First-principles data

r²SCAN+rVV10 gives Cu3TiS4 [P-43m, No. 215] (remark: the magnetic order is undecided) a magnetic moment of 0.1 μ_B/atom.